First-principles data

Within r²SCAN+rVV10, 5-atom Sn cluster on the Ag(111) surface (unreacted with the surface) (remark: this method missed its lab check) is found to have an energy of the heaped or upright form less the flat-lying form of 0.72 eV.
the clean RuAl(110) surface with an adsorbed Au_4 cluster (unreacted with the surface) was studied in RPBE (remark: the same calculation in r2SCAN+rVV10 missed its lab check; a larger cell may hold a lower, longer shape), where its energy of the heaped or upright form less the flat-lying form equals 0.43 eV.